Computed values

formula  symmetry  case  method  remark  defect formation energy [eV]
tetragonal CaIr₂Sn₂  P4/nmm, #129  neutral Ir vacancy (V_Ir) (4-fold site), pure-element reservoirs, 30-atom supercell  optB86b-vdW  doubtful: it includes the strain energy of another functional's geometry  0.48
ScBiTe₃  -  neutral Sc vacancy (V_Sc) in a sheet, pure-element reservoirs, 35-atom supercell  WC  doubtful: it includes the strain energy of another functional's geometry  5.30
rhombohedral ordered AlAs₀.₆Sb₀.₄  R3m, #160  neutral As-on-Al antisite (As_Al) (site 5 of 5), pure-element reservoirs, 40-atom supercell  r²SCAN  -  2.23
CoAlSi  P21/m  neutral Si vacancy, 36-atom cell, from the pure elements  HSE06  doubtful: it includes the strain energy of another functional's geometry  2.20
rhombohedral Tl₂InBiBr₆  R3, #146  neutral native Br interstitial (Brᵢ), pure-element reservoirs, 30-atom supercell  BEEF-vdW  doubtful: it includes the strain energy of another functional's geometry  -0.44
HfNbN2  Pbcm  neutral Hf vacancy, 32-atom cell, from the pure elements  GGA-PBEsol  -  3.78
NbCo9Al2  P4/mmm  neutral N interstitial, 48-atom cell, from the pure elements  r²SCAN  doubtful: it includes the strain energy of another functional's geometry  -0.37
trigonal Ga₆PAs₂Sb₃  P3m1, #156  neutral O in an interstitial position (Oᵢ), pure-element reservoirs, 48-atom supercell  OFR2  doubtful: it includes the strain energy of another functional's geometry  -1.27
orthorhombic MoPO₄  Cmcm, #63  neutral native Mo interstitial (Moᵢ), pure-element reservoirs, 48-atom supercell  GGA-PBEsol  not the ground state; doubtful: the cell isn't fully relaxed  4.14
monoclinic Zr₃TiMoC₅  Cm, #8  neutral C vacancy (V_C) (site 5 of 5), pure-element reservoirs, 30-atom supercell  TM  doubtful: it includes the strain energy of another functional's geometry  -0.50
orthorhombic Cs₄Au₂AsBi  Amm2, #38  neutral As vacancy (V_As), pure-element reservoirs, 32-atom supercell  TM  doubtful: it includes the strain energy of another functional's geometry  2.46
tetragonal LaRuCoB₂  I4̄m2, #119  neutral native La interstitial (Laᵢ), pure-element reservoirs, 25-atom supercell  PET-OMat-S (machine-learned potential)  -  4.13
orthorhombic ordered Si₀.₅Ge₀.₂Sn₀.₃  Imm2, #44  neutral Ge vacancy (V_Ge) (next to 4 Si), pure-element reservoirs, 30-atom supercell  SevenNet-l3i5 (machine-learned potential)  -  2.55
orthorhombic SrPtH₄  Immm, #71  neutral H vacancy (V_H), pure-element reservoirs, 36-atom supercell  HSE06  doubtful: it includes the strain energy of another functional's geometry  1.39
ZnV2O6  Amm2  neutral He interstitial, 36-atom cell, from the pure elements  r²SCAN  -  0.05
tetragonal TiAlN₂  I4̄2d, #122  neutral Ti-on-Al antisite (Ti_Al), pure-element reservoirs, 32-atom supercell  rMS-RPBEl  doubtful: it includes the strain energy of another functional's geometry  -0.80